formula & symmetry & case & theory & a-axis lattice constant [angstrom] & cell parameter along the b axis [angstrom] & cell parameter along the c axis [angstrom] & ρ [g/cc] & mean nearest-neighbour distance [angstrom] & minimum first-shell coordination distance d_min of Ga [angstrom] \\
\hline
orthorhombic GaAlBaSe₄ & Ama2, No. 40 & -3% uniaxial strain parallel to [001] & r2SCAN & 11.57 & 11.53 & 6.064 & 4.513 & 2.531 & 2.391 \\